the aqueous equilibrium [Sn(C2O4)(H2O)2] ⇌ [Sn(C2O4)(OH)]⁻ + H2O + H⁺, ligand, in any protonation state: oxalate | ωB97M-V/C-PCM//B3LYP-D4 with no outer waters and a literature proton hydration energy (remark: the same calculation in ωB97M-V/SMD missed its lab check) | pKa at 25 °C 0.5